Calculated properties

r²SCAN+rVV10 predicts that SnGeS4 in C2/m has a formation enthalpy of -0.38 eV atom⁻¹.